DFT results

Compound, Symmetry, Functional, Result
MgY3O, Pm-3m, PBEsol, formation energy -1.27 eV per atom
ScZnNiIn, F-43m, optPBE-vdW, bulk modulus 93 GPa